crystal  symmetry  case  theory  remark  result
o-HfO₂  Pca2₁, #29  Ta_Hf, μ_tot(q = +1) = 0 μB, μ_tot(q = 0) = 1 μB  r2SCAN meta-GGA  such barriers missed their lab check, and real ones can be far lower  Marcus capture barrier (electron capture at charge +1) 0.01 eV
α-quartz SiO2  P3221  C on O's site next to interstitial Cu, charge 0, C1 symmetry  RPBE at r2SCAN's lattice  -  mean distance from C to 2 Si neighbours (for the defect's C) 1.764 Å
low-density amorphous structure of InGaZnO₄ at 5.24 grams per cubic centimetre  -  Ga atom (bonded to 4 O; 3.11 Å from the defect) at an O vacancy (charge 0; the missing O was bonded to 1 In and 2 Zn; nearest metals In at 1.7 Å, Zn at 1.7 Å, Zn at 2.9 Å, Ga at 3.1 Å and Ga at 3.3 Å)  LAK on r2SCAN geometries  such values missed their lab check; a learned potential made the glass  quadrupole coupling C_Q of ⁷¹Ga -12.0 MHz
the reaction Rh(CO)2* → Rh(CO)* + CO* on Si-terminated MnP-type RhSi(011) (axes b < a < c)  -  -  harmonic transition-state theory on rev-vdW-DF2  this method missed its lab check on barriers  log10 of the forward rate constant in s⁻¹ (200 °C) 2.6; log10 of the forward rate constant in s⁻¹ (300 °C) 4.4; log10 of the forward rate constant in s⁻¹ (400 °C) 5.6; log10 of the backward rate constant in s⁻¹ (300 °C, per site at unit coverages) 9.6